Boltzmann transport at a constant relaxation time (r2SCAN's bands fitted to HSE06's, with spin-orbit coupling) gives Cu3ScLa2Sb4 [I-42d] (temperature: 300, bands: hse06, doping: 20) a constant-relaxation-time thermoelectric power for 10²⁰ holes/cm³ at 300 K of 82 μV K⁻¹, a conductivity effective mass at a hole concentration of 10²⁰ cm⁻³ and 300 K of 0.56 m_0, a complexity factor Nv*K* at a hole doping level of 10²⁰ cm⁻³ and T = 300 K of 1.1, a peak thermoelectric power factor (PF) for holes at 300 K with a constant relaxation time of 10 fs of 3.8 μW/(cm K²), a p-type PF_max (best axis, 300 K, τ = 10 fs) of 4.2 μW/(cm K²) and a p-type PF_best/PF_worst at 300 K and the optimal doping for the best axis of 1.4.
Boltzmann transport at a constant relaxation time (r2SCAN's bands fitted to HSE06's, with spin-orbit coupling) gives Bi2Pd2ScLa [R3m] (temperature: 300, bands: hse06, doping: 20) a constant-relaxation-time thermoelectric power for 10²⁰ holes/cm³ at 300 K of 63 μV K⁻¹, a conductivity effective mass at a hole concentration of 10²⁰ cm⁻³ and 300 K of 0.32 m_0, a complexity factor Nv*K* at a hole doping level of 10²⁰ cm⁻³ and T = 300 K of 1.7, a peak thermoelectric power factor (PF) for holes at 300 K with a constant relaxation time of 10 fs of 4.6 μW/(cm K²), a p-type PF_max (best axis, 300 K, τ = 10 fs) of 5.0 μW/(cm K²) and a p-type PF_best/PF_worst at 300 K and the optimal doping for the best axis of 1.2.
Boltzmann transport at a constant relaxation time (r2SCAN's bands fitted to HSE06's, with spin-orbit coupling) predicts that Hf4Te3Se5 [P3m1] (temperature: 300, bands: hse06, doping: 20) has a constant-relaxation-time thermoelectric power for 10²⁰ holes/cm³ at 300 K of 59 μV K⁻¹, a conductivity effective mass at a hole concentration of 10²⁰ cm⁻³ and 300 K of 0.26 m_0, a complexity factor Nv*K* at a hole doping level of 10²⁰ cm⁻³ and T = 300 K of 2.2, a peak thermoelectric power factor (PF) for holes at 300 K with a constant relaxation time of 10 fs of 6.1 μW/(cm K²), a p-type PF_max (best axis, 300 K, τ = 10 fs) of 9.1 μW/(cm K²) and a p-type PF_best/PF_worst at 300 K and the optimal doping for the best axis of 138.8.
Boltzmann transport at a constant relaxation time (r2SCAN's bands fitted to HSE06's, with spin-orbit coupling) gives HfSe [P-6m2] a constant-relaxation-time thermoelectric power for 10²⁰ holes/cm³ at 300 K of 42 μV K⁻¹, a best-to-worst-axis S²σ ratio at 300 K, at the electron concentration that maximises the best-axis S²σ of 1.4, a Nv*K* for electrons (n = 10²⁰ cm⁻³, T = 300 K) of 7.6 and a complexity factor Nv*K* at a hole doping level of 10²⁰ cm⁻³ and T = 300 K of 2.5.
Boltzmann transport at a constant relaxation time (r2SCAN's bands fitted to HSE06's, with spin-orbit coupling) predicts that MoHfTe2Se2 [P-3m1] (temperature: 300, bands: hse06, doping: 20) has a constant-relaxation-time thermoelectric power for 10²⁰ holes/cm³ at 300 K of 68 μV K⁻¹, a conductivity effective mass at a hole concentration of 10²⁰ cm⁻³ and 300 K of 1.48 m_0 and a complexity factor Nv*K* at a hole doping level of 10²⁰ cm⁻³ and T = 300 K of 0.4.
Boltzmann transport at a constant relaxation time (r2SCAN's bands fitted to HSE06's, with spin-orbit coupling) gives Bi2SnCa [I-42d] (temperature: 300, bands: hse06, doping: 20) a constant-relaxation-time thermoelectric power for 10²⁰ holes/cm³ at 300 K of 62 μV K⁻¹, a conductivity effective mass at a hole concentration of 10²⁰ cm⁻³ and 300 K of 0.34 m_0, a complexity factor Nv*K* at a hole doping level of 10²⁰ cm⁻³ and T = 300 K of 1.5, a peak thermoelectric power factor (PF) for holes at 300 K with a constant relaxation time of 10 fs of 3.8 μW/(cm K²), a p-type PF_max (best axis, 300 K, τ = 10 fs) of 6.0 μW/(cm K²) and a p-type PF_best/PF_worst at 300 K and the optimal doping for the best axis of 2.2.
Boltzmann transport at a constant relaxation time (r2SCAN's bands fitted to HSE06's, with spin-orbit coupling) predicts that MoSiSe4 [P-3m1] (temperature: 300, bands: hse06, doping: 20) has a constant-relaxation-time thermoelectric power for 10²⁰ holes/cm³ at 300 K of 83 μV K⁻¹, a conductivity effective mass at a hole concentration of 10²⁰ cm⁻³ and 300 K of 1.06 m_0, a complexity factor Nv*K* at a hole doping level of 10²⁰ cm⁻³ and T = 300 K of 0.4, a peak thermoelectric power factor (PF) for holes at 300 K with a constant relaxation time of 10 fs of 2.4 μW/(cm K²), a p-type PF_max (best axis, 300 K, τ = 10 fs) of 4.5 μW/(cm K²) and a p-type PF_best/PF_worst at 300 K and the optimal doping for the best axis of 1.0.
Boltzmann transport at a constant relaxation time (r2SCAN's bands fitted to HSE06's, with spin-orbit coupling) predicts that CdAs2 [Aea2] (temperature: 300, bands: hse06, doping: 20) has a constant-relaxation-time thermoelectric power for 10²⁰ holes/cm³ at 300 K of 194 μV K⁻¹, a conductivity effective mass at a hole concentration of 10²⁰ cm⁻³ and 300 K of 1.01 m_0, a complexity factor Nv*K* at a hole doping level of 10²⁰ cm⁻³ and T = 300 K of 2.7, a peak thermoelectric power factor (PF) for holes at 300 K with a constant relaxation time of 10 fs of 11.7 μW/(cm K²), a p-type PF_max (best axis, 300 K, τ = 10 fs) of 15.6 μW/(cm K²) and a p-type PF_best/PF_worst at 300 K and the optimal doping for the best axis of 1.8.